DFT results

crystal	space group	expt.	theory	result
phenacite-type lithium tungstate	-	optical gap 4.1 eV (direct-transition Tauc fit, Kubelka-Munk Tauc plot)	HSE06	computed least direct gap 6.83 eV; computed band gap with spin-orbit coupling 6.74 eV; computed least direct gap with spin-orbit coupling 6.79 eV
HgPuRbS3	#63	-	HSE06	computed least direct gap 1.95 eV